First-principles data

Calculations on gaseous ZrF4(PMe3)⁻ (doublet, anion of: tetrafluoro(trimethylphosphine)zirconium) with ωB97X-D3(BJ) (remark: the ion is at best metastable) yield a largest angle subtended at Zr by F and P of 166 deg.

Calculations on the AbbA BaC structure of the antiparallel (AP) bilayer with CdBr$_{2}$ above InSe (site letters run upward, cations lowercase and anions uppercase, layers constrained to equal in-plane lattice constants) with rev-vdW-DF2 (remark: not checked against measurements) yield a VBM relative to the vacuum level above of -6.100 eV and an energy of the conduction band bottom with the top-side vacuum level set to zero of -4.670 eV.